Task: estimate the DD-r2SCAN result for the Al_Hf–Al_Hf pair in baddeleyite-type HfO2 (net spin 0 μB at charge 0 and 1 μB at charge -1, in a metastable form at charge -1) (remark: a lower electronic state was found; one charge is never the lowest (negative U); from an extrapolated curve; such barriers missed their lab check, and real ones can be far lower).
Answer: classical capture barrier from the configuration-coordinate curves (electron capture at charge 0) 0.02 eV and Marcus capture barrier (electron capture at charge 0) 0.00 eV

Q: What does TASK on r2SCAN geometries give for Bi-doped GaN (P63mc, 2.78% of N sites substituted, 1.2×10²¹ cm⁻³) (periodic array of neutral dopants, at the undoped r2SCAN lattice, no spin-orbit coupling) (remark: not checked against measurements)?
A: The shift on doping of the lowest level into which the valence band edge splits is -0.149 eV, the spectral weight of the lowest level into which the valence band edge splits is 79 %, the shift on doping of the second-lowest level into which the valence band edge splits is 1.488 eV and the spectral weight of the second-lowest level into which the valence band edge splits is 13 %.